First-principles data

DFT-LDA predicts that CaMg5Sc4 in P4/mmm has a density of states within about 0.4 eV of the Fermi level of 1.111 states/eV per atom.

HSE gives In2SbSe in P4/mmm a density of states within about 0.2 eV of the Fermi level of 0.270 states/eV per atom and a mean Fermi velocity of 10.77 10⁵ m/s.

r2SCAN+SOC predicts that Hf substituting for Ta in Ta2NbGa2 in P4/mbm (1 in 12) has a density of states within about 0.4 eV of the Fermi level of 0.382 states/eV per atom.

SevenNet-0 (machine-learned potential) predicts that the (001) CsBeF3 surface in P212121 (slab thickness = 19.4 Å) has a surface energy of 0.13 J/m2.

HSE predicts that the (001) surface of HfCo4Ge6 in I-42m (12.8 Å film) (remark: doubtful: it includes the strain energy of another functional's geometry) has a surface energy of 1.43 J/m2.

GGA-PBEsol gives the (110) CaLaCuGa surface in F-43m (slab thickness = 5.1 Å) a surface energy of 0.81 J/m2.

rMS-RPBEl predicts that a (11-20)-oriented film of La2SbSe (slab thickness ca. 9 Å, Miller indices {110} referred to the underlying cubic lattice) has a work function of 2.90 eV.

DFT-LDA gives Sc_{i}^× in Sc8RuCu2 in P-1 (33-atom supercell, referenced to the pure elements) (remark: doubtful: it includes the strain energy of another functional's geometry) a formation energy of 1.73 eV.

BLYP+D3 predicts that Zn_{Ga} (next to 1 N) in Ga3AlNP3 in P3m1 (site fraction 1/12) (remark: doubtful: a missing or small moment may come from starting with too little spin, or none) has a net spin moment of the cell of 0.000 μB and a largest spin moment on one atom of 0.000 μB.

MACE-MPA-0 (machine-learned potential) gives Sc2HfIn3 in P4/mmm a lowest optical phonon at the zone centre (negative if imaginary) of 58.95 cm⁻¹.

rSCAN predicts that Sn_{Se}^× (next to 1 Ca and 5 Sn) in CaSn3Se4 in Cmmm (calculated in a cell of 32 atoms) has a calculated gap between filled and empty levels of 0.000 eV.

HSE gives the (11-20) ZnInF6 surface in R-3 (slab thickness = 10.5 Å) a work function of 10.90 eV.

GGA-PBEsol predicts that the (001) Y2SnTe4 surface in C2/m (slab thickness = 20.3 Å) has an ionization potential of 4.95 eV.

HSE gives Ca6NiSb2 in P-62m a density of states within about 0.2 eV of the Fermi level of 0.530 states/eV per atom.

HSE predicts that Sb substituting for Mn in Na2PbMnCl6 in R3 (1 in 4) (remark: doubtful: the run may have ended in a false, metastable or unconverged electronic or spin state) has a calculated widest gap near the Fermi level of 2.949 eV and a calculated gap between filled and empty levels of 0.000 eV.

TM predicts that a (110)-oriented film of CsH2N (around 10 Å in thickness, indices relative to the ordered structure's axes) has an ionization potential of 2.70 eV.

HSE gives Pb4ZnCdSn2Te8 in I4/mmm (remark: doubtful: it includes the strain energy of another functional's geometry) an energy of mixing from Pb2CdSnTe4 and Pb2ZnSnTe4 in the P4/mmm structure of -4.402 meV/atom.

HSE gives F_{i}^× in SrPtWO6 in P312 (27-atom supercell, referenced to the pure elements) a formation energy of -0.21 eV.

r²SCAN gives Au3SnSb2 in I4/mmm a formation energy of -0.06 eV/atom.

HSEsol gives RhZn15 in P312 a density of states within about 0.4 eV of the Fermi level of 0.196 states/eV per atom.

r²SCAN gives In5N2PAs2 in Cm a density of states within about 0.4 eV of the Fermi level of 0.083 states/eV per atom.

HSEsol gives Pd_{Au} in Ti6PtAu in Pm-3 (site fraction 1/4) a density of states within about 0.4 eV of the Fermi level of 0.787 states/eV per atom.

HSE gives the (100) Cd4SnSe5 surface in I4/mmm (slab thickness = 8.0 Å) a calculated band gap of 1.67 eV.

HSE gives La2BiTe in R-3m a density of states within about 0.4 eV of the Fermi level of 0.377 states/eV per atom.